An O atom (in a molecule with no bond to the surface; bonded to H and C; donating an H bond to O) of intact adsorbed tBuCOOH on low-cristobalite SiO2 (101) facet terminated by single silanols at 4.9/nm² (areal coverage of 0.61 per square nanometer) was studied in r²SCAN ΔSCF on r²SCAN+rVV10 geometries (remark: its lab check passed, but had no case like this), where its O 1s binding energy (referenced to the vacuum level of the adsorbate-free surface, calibrated to one measured line) equals 539.37 eV, its O 1s BE shift from the substrate signal equals 1.39 eV, its initial-state component of the O 1s binding energy shift with respect to the substrate line equals 1.14 eV and its final-state relaxation term in BE(O 1s) − BE(substrate O 1s) equals 0.25 eV.